Computed values

We ran LDA on TlMgO6I (space group P312, No. 149) and found that its elastic Debye temperature θD is 409.4 K.
We ran PBEsol on W3V2C5 (space group Amm2, No. 38) and found that its elastic Debye temperature θD is 663.1 K.
When Ag2MgSiSe4 (space group I-4, No. 82) is calculated with HSE06, the elastic Debye temperature θD is 207.8 K.
When AlGaSc (space group Pmma, No. 51) is calculated with PBEsol, the elastic Debye temperature θD is 482.5 K.
When GaPt2Hf2Sb (space group I-42d, No. 122) is calculated with PBEsol, the elastic Debye temperature θD is 274.7 K.
When Pd3Mo (space group P6_3/mmc, No. 194) is calculated with PBEsol, the elastic Debye temperature θD is 384.8 K.
We ran PBEsol on Mg2ZnAsClI2 (space group Pm) and found that its elastic Debye temperature θD is 153.4 K.
When Al2Ga2P3Sb (space group Amm2, No. 38) is calculated with GFN1-xTB (tight binding), the elastic Debye temperature θD is 351.5 K.